a free-standing (111) film of 6 cation layers cut from monoclinic (P21/c) Hf0.5Zr0.5O2 (Hf and Zr in alternate planes, bare, doped with 2 Gd for Hf and 1 O vacancy per 49 Å² cell, dopants in the middle layers) was studied in r²SCAN on r²SCAN+rVV10 geometries (remark: not checked against measurements), where its ΔE_sol (host + bixbyite Gd₂O₃ → doped host + monoclinic HfO₂) equals 0.671 eV per Gd and its absolute change in vacuum-level offset upon doping equals 0.25 eV.
a freestanding (001)-oriented ZrO₂ thin film 6 cation layers thick, cut from the ferroelectric orthorhombic Pca2_1 phase (polar axis along c, 1×2 cell of 53 Å² with 2 Gd on Zr sites in the middle layers, 1 O vacancy, and 2 each of OH⁻ added on the positive face and H⁺ on the negative face) was studied in r²SCAN on r²SCAN+rVV10 geometries (remark: not checked against measurements; the doped film is only metastable; includes a rearrangement of a face), where its ΔE_sol (host + bixbyite Gd₂O₃ → doped host + monoclinic ZrO₂) equals -0.098 eV per Gd.
Within r²SCAN on r²SCAN+rVV10 geometries, an unsupported 6-cation-layer HfO₂ (-111) slab cleaved from the monoclinic P21/c phase (2 H₂O per face per 44 Å² cell, with 2 Gd substituting Hf and 1 O vacancy in the same cell, dopants in the central layers) (remark: not checked against measurements) is found to have a ΔE_sol (host + bixbyite Gd₂O₃ → doped host + monoclinic HfO₂) of 0.830 eV per Gd.